- iodine(III) chloride (ICl3) [P21/c, #14], missing Cl atom, Wyckoff position 4e at (0.29, 0.08, 0.32): r2SCAN+rVV10 with HSE06 band edges zero phonon line (hole capture at charge -1) 1.57 eV, relaxation energy (hole capture at charge -1) 0.47 eV, mean phonon energy (hole capture at charge -1) 17 meV, lower bound on the Huang Rhys factor (hole capture at charge -1) 27.3, classical barrier to nonradiative capture (hole capture at charge -1) 0.65 eV, emission peak if radiative (hole capture at charge -1) 1.10 eV
- monoclinic lanthanum orthovanadate, F incorporated on the O sublattice, Wyckoff position 4e at (0.39, 0.22, 0.12): r2SCAN with HSE06 band edges (remark: further charges may be stable) zero phonon line (hole capture at charge 0) 3.59 eV, relaxation energy (hole capture at charge 0) 1.17 eV, mean phonon energy (hole capture at charge 0) 72 meV, lower bound on the Huang Rhys factor (hole capture at charge 0) 16.2, classical barrier to nonradiative capture (hole capture at charge 0) 1.26 eV, emission peak if radiative (hole capture at charge 0) 2.42 eV
- RTP (RTP), O self-interstitial: r2SCAN with HSE06 band edges zero phonon line (electron capture at charge +1) 3.15 eV, relaxation energy (electron capture at charge +1) 1.44 eV, mean phonon energy (electron capture at charge +1) 84 meV, lower bound on the Huang Rhys factor (electron capture at charge +1) 17.2, classical barrier to nonradiative capture (electron capture at charge +1) 0.50 eV, emission peak if radiative (electron capture at charge +1) 1.70 eV
- BiBrO2Sr [Cmcm, #63], Se incorporated on the Br sublattice: r2SCAN with HSE06 band edges zero phonon line (electron capture at charge 0) 3.09 eV, relaxation energy (electron capture at charge 0) 0.59 eV, mean phonon energy (electron capture at charge 0) 39 meV, lower bound on the Huang Rhys factor (electron capture at charge 0) 15.1, classical barrier to nonradiative capture (electron capture at charge 0) 2.63 eV, emission peak if radiative (electron capture at charge 0) 2.49 eV
- β-cuprous thiocyanate [P63mc, #186], Si incorporated on the N sublattice: r2SCAN with HSE06 band edges zero phonon line (electron capture at charge 0) 1.69 eV, relaxation energy (electron capture at charge 0) 0.38 eV, mean phonon energy (electron capture at charge 0) 73 meV, lower bound on the Huang Rhys factor (electron capture at charge 0) 5.3, classical barrier to nonradiative capture (electron capture at charge 0) 1.11 eV, emission peak if radiative (electron capture at charge 0) 1.31 eV
- 2H-WS2 [P63/mmc], Al on W's site: r2SCAN+rVV10 with HSE06 band edges (remark: further charges may be stable) zero phonon line (electron capture at charge 0) 1.20 eV, relaxation energy (electron capture at charge 0) 0.06 eV, emission peak if radiative (electron capture at charge 0) 1.14 eV, emission width at 300 K (electron capture at charge 0) 0.13 eV
- 2H beta-gallium monoselenide, F incorporated on the Se sublattice: r2SCAN+rVV10 with HSE06 band edges zero phonon line (electron capture at charge 0) 1.05 eV, relaxation energy (electron capture at charge 0) 0.82 eV, mean phonon energy (electron capture at charge 0) 13 meV, lower bound on the Huang Rhys factor (electron capture at charge 0) 61.9, classical barrier to nonradiative capture (electron capture at charge 0) 0.02 eV
- BaSrZn2O2Se2 [P3m1], N on Se's site, site 1b at 1/3 2/3 0.21: r2SCAN with HSE06 band edges zero phonon line (electron capture at charge 0) 2.08 eV, relaxation energy (electron capture at charge 0) 0.82 eV, mean phonon energy (electron capture at charge 0) 32 meV, lower bound on the Huang Rhys factor (electron capture at charge 0) 25.5, classical barrier to nonradiative capture (electron capture at charge 0) 0.48 eV, emission peak if radiative (electron capture at charge 0) 1.26 eV
- strontium calcium bismuth nitride SrCa2BiN [P4/mmm, #123], missing N atom: r2SCAN+rVV10 with HSE06 band edges (remark: further charges may be stable) zero phonon line (hole capture at charge +1) 0.57 eV, relaxation energy (hole capture at charge +1) 0.20 eV, mean phonon energy (hole capture at charge +1) 35 meV, lower bound on the Huang Rhys factor (hole capture at charge +1) 5.8, classical barrier to nonradiative capture (hole capture at charge +1) 0.17 eV, emission peak if radiative (hole capture at charge +1) 0.37 eV
- chalcopyrite copper gallium ditelluride [I-42d, #122], Ga on the Cu site: r2SCAN+rVV10 with HSE06 band edges (remark: further charges may be stable) zero phonon line (hole capture at charge +1) 0.88 eV, relaxation energy (hole capture at charge +1) 0.25 eV, mean phonon energy (hole capture at charge +1) 16 meV, lower bound on the Huang Rhys factor (hole capture at charge +1) 15.6, classical barrier to nonradiative capture (hole capture at charge +1) 0.41 eV, emission peak if radiative (hole capture at charge +1) 0.64 eV
- B2BeNa2O5 [C2/c, #15], Al incorporated on the Be sublattice: r2SCAN with HSE06 band edges zero phonon line (hole capture at charge 0) 5.89 eV, relaxation energy (hole capture at charge 0) 2.35 eV, mean phonon energy (hole capture at charge 0) 93 meV, lower bound on the Huang Rhys factor (hole capture at charge 0) 25.3, classical barrier to nonradiative capture (hole capture at charge 0) 1.33 eV, emission peak if radiative (hole capture at charge 0) 3.54 eV
- B2S4Sr [P21/c, #14], Sr self-interstitial: r2SCAN with HSE06 band edges (remark: further charges may be stable) zero phonon line (hole capture at charge +1) 2.47 eV, relaxation energy (hole capture at charge +1) 0.25 eV, mean phonon energy (hole capture at charge +1) 44 meV, classical barrier to nonradiative capture (hole capture at charge +1) 4.93 eV, emission peak if radiative (hole capture at charge +1) 2.22 eV, emission width at 300 K (hole capture at charge +1) 0.30 eV
- trilithium niobate (Li3NbO4) [I-43m, #217], missing Li atom: r2SCAN with HSE06 band edges zero phonon line (electron capture at charge 0) 4.34 eV, relaxation energy (electron capture at charge 0) 1.59 eV, mean phonon energy (electron capture at charge 0) 61 meV, lower bound on the Huang Rhys factor (electron capture at charge 0) 26.2, classical barrier to nonradiative capture (electron capture at charge 0) 1.19 eV, emission peak if radiative (electron capture at charge 0) 2.75 eV
- strontium magnesium antimonide Sr2MgSb2 [Cmc21, #36], Ni incorporated on the Mg sublattice: r2SCAN+rVV10 with HSE06 band edges zero phonon line (hole capture at charge -1) 0.74 eV, relaxation energy (hole capture at charge -1) 0.15 eV, emission peak if radiative (hole capture at charge -1) 0.59 eV, emission width at 300 K (hole capture at charge -1) 0.21 eV
- Nb2O14S3 [Pna21, #33], Cu at an interstitial site: r2SCAN with HSE06 band edges (remark: further charges may be stable) zero phonon line (electron capture at charge +2) 2.39 eV, relaxation energy (electron capture at charge +2) 0.97 eV, mean phonon energy (electron capture at charge +2) 62 meV, classical barrier to nonradiative capture (electron capture at charge +2) 0.51 eV, emission peak if radiative (electron capture at charge +2) 1.41 eV, emission width at 300 K (electron capture at charge +2) 0.63 eV
- La2SiO5 [P21/c], interstitial O: r2SCAN with HSE06 band edges zero phonon line (hole capture at charge -1) 3.16 eV, relaxation energy (hole capture at charge -1) 2.43 eV, mean phonon energy (hole capture at charge -1) 34 meV, lower bound on the Huang Rhys factor (hole capture at charge -1) 71.9, classical barrier to nonradiative capture (hole capture at charge -1) 0.06 eV